Simulation summary

Within r2SCAN, half-Heusler MgCuBi is found to have a vibrational free energy at 50 K of 24 meV/atom, a vibrational free energy at 100 K of 19 meV/atom, a vibrational free energy at 200 K of -5 meV/atom, a vibrational free energy at 298 K of -40 meV/atom, a vibrational free energy at 600 K of -191 meV/atom and a vibrational free energy at 1000 K of -451 meV/atom.
Within r2SCAN+U, CaMn7O12 (space group Im-3) is found to have a vibrational free energy at 50 K of 64 meV/atom, a vibrational free energy at 100 K of 62 meV/atom, a vibrational free energy at 200 K of 54 meV/atom, a vibrational free energy at 298 K of 39 meV/atom, a vibrational free energy at 600 K of -45 meV/atom and a vibrational free energy at 1000 K of -213 meV/atom.
NaUI4Cl2 (space group C2) was studied in r2SCAN+U, where its vibrational free energy at 50 K equals 15 meV/atom, its vibrational free energy at 100 K equals 4 meV/atom, its vibrational free energy at 200 K equals -32 meV/atom, its vibrational free energy at 298 K equals -80 meV/atom, its vibrational free energy at 600 K equals -271 meV/atom and its vibrational free energy at 1000 K equals -583 meV/atom.
Within r2SCAN+U, Mn3V2O8 (space group Cmce) is found to have a vibrational free energy at 50 K of 68 meV/atom, a vibrational free energy at 100 K of 66 meV/atom, a vibrational free energy at 200 K of 57 meV/atom, a vibrational free energy at 298 K of 41 meV/atom, a vibrational free energy at 600 K of -46 meV/atom and a vibrational free energy at 1000 K of -215 meV/atom.
xilingolite (Pb3Bi2S6) was studied in r2SCAN+rVV10, where its vibrational free energy at 50 K equals 23 meV/atom, its vibrational free energy at 100 K equals 16 meV/atom, its vibrational free energy at 200 K equals -11 meV/atom, its vibrational free energy at 298 K equals -50 meV/atom, its vibrational free energy at 600 K equals -211 meV/atom and its vibrational free energy at 1000 K equals -484 meV/atom.
Within r2SCAN+rVV10, ordered Mg0.5Cd0.5Te (space group Pmn21) is found to have a vibrational free energy at 50 K of 22 meV/atom, a vibrational free energy at 100 K of 15 meV/atom, a vibrational free energy at 200 K of -13 meV/atom, a vibrational free energy at 298 K of -52 meV/atom, a vibrational free energy at 600 K of -216 meV/atom and a vibrational free energy at 1000 K of -494 meV/atom.
SrCa2BiN (space group P4/mmm) was studied in r2SCAN+rVV10, where its vibrational free energy at 50 K equals 32 meV/atom, its vibrational free energy at 100 K equals 28 meV/atom, its vibrational free energy at 200 K equals 7 meV/atom, its vibrational free energy at 298 K equals -23 meV/atom, its vibrational free energy at 600 K equals -160 meV/atom and its vibrational free energy at 1000 K equals -401 meV/atom.
MgRuO4 (space group Pnc2) was studied in r2SCAN, where its vibrational free energy at 50 K equals 71 meV/atom, its vibrational free energy at 100 K equals 70 meV/atom, its vibrational free energy at 200 K equals 64 meV/atom, its vibrational free energy at 298 K equals 50 meV/atom, its vibrational free energy at 600 K equals -26 meV/atom and its vibrational free energy at 1000 K equals -182 meV/atom.
Gd3Sc5O12 (space group Ia-3d) was studied in r2SCAN, where its vibrational free energy at 50 K equals 62 meV/atom, its vibrational free energy at 100 K equals 61 meV/atom, its vibrational free energy at 200 K equals 51 meV/atom, its vibrational free energy at 298 K equals 34 meV/atom, its vibrational free energy at 600 K equals -57 meV/atom and its vibrational free energy at 1000 K equals -232 meV/atom.
Within r2SCAN+rVV10, OsO3F2 (space group P21/c) is found to have a vibrational free energy at 50 K of 73 meV/atom, a vibrational free energy at 100 K of 71 meV/atom, a vibrational free energy at 200 K of 59 meV/atom, a vibrational free energy at 298 K of 40 meV/atom, a vibrational free energy at 600 K of -53 meV/atom and a vibrational free energy at 1000 K of -230 meV/atom.
CsBiF6 (space group R-3) was studied in r2SCAN, where its vibrational free energy at 50 K equals 41 meV/atom, its vibrational free energy at 100 K equals 35 meV/atom, its vibrational free energy at 200 K equals 13 meV/atom, its vibrational free energy at 298 K equals -18 meV/atom, its vibrational free energy at 600 K equals -154 meV/atom and its vibrational free energy at 1000 K equals -392 meV/atom.
Within r2SCAN, Co2FeAl (space group Fm-3m) is found to have a vibrational free energy at 50 K of 48 meV/atom, a vibrational free energy at 100 K of 46 meV/atom, a vibrational free energy at 200 K of 37 meV/atom, a vibrational free energy at 298 K of 18 meV/atom, a vibrational free energy at 600 K of -80 meV/atom and a vibrational free energy at 1000 K of -269 meV/atom.
γ-Zn3(PO4)2 was studied in r2SCAN, where its vibrational free energy at 50 K equals 84 meV/atom, its vibrational free energy at 100 K equals 82 meV/atom, its vibrational free energy at 200 K equals 73 meV/atom, its vibrational free energy at 298 K equals 57 meV/atom, its vibrational free energy at 600 K equals -25 meV/atom and its vibrational free energy at 1000 K equals -186 meV/atom.
hexagonal RhB was studied in r2SCAN, where its vibrational free energy at 50 K equals 61 meV/atom, its vibrational free energy at 100 K equals 60 meV/atom, its vibrational free energy at 200 K equals 51 meV/atom, its vibrational free energy at 298 K equals 34 meV/atom, its vibrational free energy at 600 K equals -54 meV/atom and its vibrational free energy at 1000 K equals -228 meV/atom.
Cu2GaF6 (space group Pnnm) was studied in r2SCAN, where its vibrational free energy at 50 K equals 46 meV/atom, its vibrational free energy at 100 K equals 43 meV/atom, its vibrational free energy at 200 K equals 29 meV/atom, its vibrational free energy at 298 K equals 6 meV/atom, its vibrational free energy at 600 K equals -105 meV/atom and its vibrational free energy at 1000 K equals -311 meV/atom.
Mg2InSbN4 (space group Pmn21) was studied in r2SCAN, where its vibrational free energy at 50 K equals 72 meV/atom, its vibrational free energy at 100 K equals 71 meV/atom, its vibrational free energy at 200 K equals 63 meV/atom, its vibrational free energy at 298 K equals 49 meV/atom, its vibrational free energy at 600 K equals -30 meV/atom and its vibrational free energy at 1000 K equals -190 meV/atom.